[PET-OMat-S (machine-learned potential)] Cd6S3SeTe2 (C2/m, no. 12): polycrystalline shear modulus in the Voigt-Reuss-Hill approximation = 23.14 GPa, VRH Young's modulus = 60.72 GPa, polycrystalline Poisson's ratio ν (Hill average) = 0.312, longitudinal acoustic velocity (polycrystalline average) = 3.648 km s⁻¹, speed of sound (shear waves, polycrystal) = 1.907 km s⁻¹, θ_D from the mean sound velocity = 220.1 K
[PET-OMAD-S (machine-learned potential)] rock-salt rubidium hydride (Fm-3m, no. 225): polycrystalline shear modulus in the Voigt-Reuss-Hill approximation = 9.05 GPa, VRH Young's modulus = 22.69 GPa, elastic stiffness c11 = 30.85 GPa, elastic stiffness c12 = 7.51 GPa, elastic stiffness c44 = 7.63 GPa, frequency of the highest optical mode at Γ in the computed cell = 697.1 cm-1
[MACE-MPA-0 (machine-learned potential)] Ga2In2S5Se (C2, no. 5): polycrystalline shear modulus in the Voigt-Reuss-Hill approximation = 17.00 GPa, VRH Young's modulus = 47.38 GPa, polycrystalline Poisson's ratio ν (Hill average) = 0.393, longitudinal acoustic velocity (polycrystalline average) = 4.515 km s⁻¹, speed of sound (shear waves, polycrystal) = 1.894 km s⁻¹, θ_D from the mean sound velocity = 230.0 K
[DFT-PBEsol] cotunnite-type strontium hydride (Pnma, no. 62): polycrystalline shear modulus in the Voigt-Reuss-Hill approximation = 26.04 GPa, VRH Young's modulus = 64.43 GPa, polycrystalline Poisson's ratio ν (Hill average) = 0.237, longitudinal acoustic velocity (polycrystalline average) = 4.665 km s⁻¹, speed of sound (shear waves, polycrystal) = 2.739 km s⁻¹